First-principles data

the reaction Hf(CH3)2* → Hf(CH3)* + CH3* on Si-terminated HfSi(210) (axes b < c < a)
functional: rev-vdW-DF2
remark: this method puts whole depositions too far uphill
ΔrE for separately adsorbed species: 0.99 eV

otherwise clean GaN(10-10), band of the bend of GaH bonded to three N (mixed with the antisymmetric Ga-N stretch of NH bonded to three Ga; skeletal bend at NH bonded to three Ga; one mode per cell) at the reacting site before the step H* + H* → H2(g) (at two bonded surface atoms (Ga-H and N-H)), 1.3 nm² supercell
functional: PBEsol
remark: not checked against measurements
per-cell infrared absorption intensity for light polarized normal to the surface: 5.2 km/mol

A-lanthanum(III) oxide, substitutional N impurity at the O site adjacent to a substitutional Zr impurity at the La site, charge 0, at a 4-fold site of O, C3v symmetry, atom: the defect's N, with 1 Zr, 3 La and 3 O as neighbours
functional: r2SCAN
on-site IFC along the stiffest principal axis (rest of the lattice fixed): 21.8 eV/Å²
on-site IFC (intermediate axis, other atoms fixed): 12.1 eV/Å²
on-site IFC (softest axis, other atoms fixed): 12.1 eV/Å²

Al7BN8 [Cm], substitutional Pt impurity at the Al site, atomically ordered alloy, substitution at the 4b Wyckoff site, 4 neighbouring N atoms, average site–N distance 1.90 Å
functional: DD-RSH-CAM
Pt–N nearest-neighbour bond length for charge 0: 2.06 Å
Pt dopant offset from the lattice site at q = 0: 0.53 Å
Pt–N nearest-neighbour bond length for charge -1: 2.06 Å
Pt dopant offset from the lattice site at q = -1: 0.67 Å
Pt–N nearest-neighbour bond length for charge -3: 2.07 Å
Pt dopant offset from the lattice site at q = -3: 0.68 Å

gas-phase protolysis Sc(Me-amd)Cp2 + HCl → Sc(Me-amd)CpCl + CpH, Me-amd: N,N'-dimethylacetamidinate
functional: PW6B95-D3(BJ)//ωB97X-D3(BJ)
remark: the same calculation in ωB97M-V missed its lab check on transition metals' reaction enthalpies
molar reaction enthalpy ΔrH at T = 298 K: -22.5 kJ mol⁻¹

corundum (aluminium oxide), substitutional Ge impurity at the Al site adjacent to a substitutional La impurity at the Al site, charge +2, spin 1/2, about C1 symmetry, nucleus: La with 11 O at 2.13 to 3.04 Å, part of the defect, 4.13 Å from the atom with the most spin
functional: r²SCAN on HSE06 geometries
remark: the isotropic part lacks core polarization
isotropic hyperfine constant a_iso of ¹³⁹La: 39.6 MHz
¹³⁹La dipolar hyperfine term A_dip (A∥ = A_iso + 2A_dip): 55.9 MHz

bare Al(111), surface Al atom (bonded to 6 Al, and to N of the adsorbate; 0.6 Å above the adsorbate-free surface's top heavy atom; one of 2 alike) beside intact adsorbed ZrCp(NMe2)3, coverage 0.91 per nm²
functional: r²SCAN on r²SCAN+rVV10 geometries
remark: partly dissociated, with a bond stretched by over 18%
Q_Bader of Al (ground state): 0.79 e
Bader charge on core-ionised Al, counting the hole's positive charge: -0.35 e

otherwise H-covered Si(001)-2×1, reaction InCl3(g) → InCl2* + Cl* (dissociative adsorption) at neighbouring atoms of two dimers in one row (bare Si and bare Si), 2.36 nm² cell
functional: r²SCAN+rVV10
In-Si internuclear distance across the new bond in the optimized product structure: 2.56 Å
Cl-Si internuclear distance across the new bond in the optimized product structure: 2.13 Å

bare rutile SnO2(110), ordered monolayer of the carboxylic acid C12H24O2 (R-COOH → RCOO* + H*, R = undecyl, H* on a surface anion), 4.66 molecules per nm², 2 per cell
functional: optB88-vdW on rev-vdW-DF2 geometries
remark: this kind of calculation missed its lab check; sensitive to the slab's thickness; such changes were mostly too negative; not every molecule is bonded to the surface; protons moved, so the layer isn't quite the equation's product
work function shift relative to the uncoated surface, from the vacuum potential step in the absence of band bending: -2.08 eV

vapor-phase ligand metathesis of PtH2F4 with SiH4 giving PtH3F3 and SiH3F
functional: CCSD(T)//ωB97X-D3(BJ)
remark: not checked against measurements; a species has a lower, rearranged form; strong spin-orbit coupling is left out
molar reaction enthalpy ΔrH at T = 298 K: 129.0 kJ mol⁻¹

Nb (columbium) [Im-3m], Zn substitutional
functional: PBEsol on r²SCAN geometries
remark: not checked against measurements
Zn defect formation energy (reference: elemental bulk Zn): 0.03 eV

gas-phase ReF6···Zn(C2H5)2 adduct formed prior to ligand exchange to Re(C2H5)F5 and Zn(C2H5)F, in the doublet electronic state
functional: PW6B95-D3(BJ)//ωB97X-D3(BJ)
remark: not checked against measurements; strong spin-orbit coupling is left out
enthalpy minus the summed enthalpies of the isolated reactants, all at 298 K: -16.7 kJ mol⁻¹

CH3OH* → CH3O* + H* on Ru(0001) precovered with 5.9 CH3/nm², 1.02 nm² surface supercell
functional: harmonic transition-state theory on RPBE//rev-vdW-DF2
remark: the reactant is unbound in this method, so this means little
log10 kf(200 °C) in s⁻¹: 9.3
log10 kf(300 °C) in s⁻¹: 10.0
log10 kf(400 °C) in s⁻¹: 10.5

a-In–Ga–Zn–O with cation ratio In:Ga:Zn = 10:1:1, interstitial H (charge -1)
functional: r2SCAN
remark: not checked against measurements; a learned potential made the glass; without the cell's charged background, about 0.2 eV higher per unit of positive charge; with the core hole its sign may differ; some sites aren't minima in HSE06; some sites include a lasting rearrangement of the glass; most sites probably have a lower form
initial-state O 1s BE shift (avg. over O within 4 Å of the defect vs. same atoms without it, avg. of 28 sites): -0.09 eV
initial-state O 1s ⟨EB(with defect) − EB(without defect)⟩ over the same O atoms within 4 Å of the defect (minimum of 28 sites): -0.26 eV
initial-state O 1s binding energy shift (averaged over O atoms within 4 Å of the defect, relative to the same atoms in the defect-free structure, maximum of 28 sites): 0.09 eV

Ta2N (tantalum heminitride) [P-31m], interstitial Fe
functional: RPBE on r²SCAN geometries
remark: not checked against measurements
Fe defect formation energy (reference: elemental bulk Fe): 4.31 eV

short-circuited RuAl(110)/Hf0.5Zr0.5O2(001)/RuAl(110) capacitor with a ferroelectric Pca2_1 film, 8 cation planes thick, ordered alloy, CsCl-type RuAl strained to fit the film, abrupt single-domain model, polarization counted from cubic fluorite, with 1/2 O removed and 1/2 F added for each outermost cation at its top interface, polarized toward the top interface
functional: TASK on r²SCAN+rVV10 geometries
remark: not checked against measurements
change in electron barrier height at the top interface relative to the stoichiometric interface: 0.61 eV